germanium, F–vacancy complex (F(i)–V(Ge)), at the measured lattice, charge -1, spin 1, about Cs symmetry, nucleus: Ge with 4 Ge at 2.45 to 2.47 Å, 4.17 Å from the atom with the most spin, mean of 2 alike by HSE06 hybrid DFT (remark: the ground state is unsure; probably depends on the cell's size; the isotropic part lacks core polarization) → isotropic hyperfine coupling A_iso of the ⁷³Ge nucleus -8.23 MHz, uniaxial part (A∥ − A_iso)/2 of the Ge-73 hyperfine tensor -0.92 MHz